DFT results

formula; symmetry; case; method; result
cubic CaZrF6; -; -; DFT-PBEsol; mean atomic volume 19.3 Å³ per atom
orthorhombic CaRu2C2; Fddd, No. 70; -; MACE-MPA-0 (machine-learned potential); bulk modulus K 189 GPa
trigonal Sc2O2S; P-3m1, No. 164; +3% biaxial strain in (0001), no Poisson relaxation; DFT-HSE06; calculated band gap 3.20 eV
monoclinic B5P2AsBi2; C2, No. 5; -; DFT (LDA); formation enthalpy 0.20 eV atom⁻¹
Pb3SnSe2Te2; R3m; -; B3LYP; calculated minimum direct band gap 1.092 eV
SiO2; I41/amd; -; DFT-r2SCAN; lowest Γ-point phonon frequency excluding acoustic modes (imaginary reported as negative) 355.3 cm⁻¹
tetragonal SrAg2S2; I41/amd, No. 141; -2% uniaxial strain parallel to [110]; PET-OMat-S (machine-learned potential); "strain-induced change in total energy 0.941 meV atom⁻¹; longitudinal stress in uniaxial tension (+) or compression (−) -0.633 GPa"
trigonal YCuTe2; P-3m1, No. 164; -; SCAN; mean atomic volume 25.6 Å³ per atom